{"formula": "Cu3Au-type VPt3", "case": "Mg_{Pt}, 4.17% Mg", "xc": "TM", "remark": "doubtful: the k-mesh, or the interpolation on it, may be too coarse", "net spin magnetic moment per cell [μB]": 11.56}
{"formula": "MnPdO4", "sg": "P2_1/c", "case": "V_{Pd}⁰, 36-atom cell", "xc": "BEEF-vdW", "remark": "doubtful: the moment doesn't fit the electron count, so bands are partly filled on this k-mesh", "net spin magnetic moment per cell [μB]": 1.129, "largest single-site spin moment (m_max) [μB]": 2.479}
{"formula": "hexagonal CdS", "case": "Ti_{Cd}, 25% Ti", "xc": "TM", "net spin magnetic moment per cell [μB]": 1.963, "largest single-site spin moment (m_max) [μB]": 1.467}
{"formula": "thortveitite (Sc2Si2O7)", "sg": "C2/m", "case": "Mn substituting for Si, 1 in 6", "xc": "DFT-PBEsol", "net spin magnetic moment per cell [μB]": 3, "largest single-site spin moment (m_max) [μB]": 2.495}
{"formula": "H4NI", "sg": "P4/nmm", "case": "V_{I}⁰, 48-atom cell", "xc": "r²SCAN+D3(BJ)", "net spin magnetic moment per cell [μB]": 1, "largest single-site spin moment (m_max) [μB]": 0.017}
{"formula": "TaNbO5", "sg": "C2", "case": "H_{O} (site 1 of 6), 1 in 20", "xc": "DFT (r2SCAN)", "net spin magnetic moment per cell [μB]": 1}
{"formula": "HCrO2", "sg": "Cc", "case": "neutral O vacancy (site 2 of 2), 32-atom cell", "xc": "DFT (r2SCAN)", "net spin magnetic moment per cell [μB]": 0.000, "largest single-site spin moment (m_max) [μB]": 2.822}
{"formula": "RbSnBi", "sg": "P63mc", "case": "Ga substituting for Sn, 1 in 8", "xc": "r²SCAN+rVV10", "remark": "doubtful: the moment doesn't fit the electron count, so bands are partly filled on this k-mesh", "net spin magnetic moment per cell [μB]": 0.778, "largest single-site spin moment (m_max) [μB]": 0.145}
{"formula": "CaGa2As2O7", "sg": "R32", "case": "N_{O} (2-fold site), 1 in 21", "xc": "DFT (r2SCAN)", "net spin magnetic moment per cell [μB]": 1, "largest single-site spin moment (m_max) [μB]": 0.687}
{"formula": "Ti2VO5", "sg": "C2/c", "case": "Hf_{Ti}, 1 in 8", "xc": "DFT-PBEsol", "remark": "doubtful: it relaxed to a cell whose proportions differ from the given one's by over 8%", "net spin magnetic moment per cell [μB]": 9.884, "largest single-site spin moment (m_max) [μB]": 1.630}
{"formula": "Cu2ZnSiS3Se", "sg": "Cm", "case": "Co_{Cu}, 1 in 8", "xc": "DFT (r2SCAN)", "net spin magnetic moment per cell [μB]": 2, "largest single-site spin moment (m_max) [μB]": 1.762}
{"formula": "K2NaGaI4", "sg": "P2/m", "case": "Ga_{I}⁰ (next to 2 Ga, 3 K and 1 Na), 32-atom cell", "xc": "DFT (LDA)", "net spin magnetic moment per cell [μB]": 2, "largest single-site spin moment (m_max) [μB]": 0.876}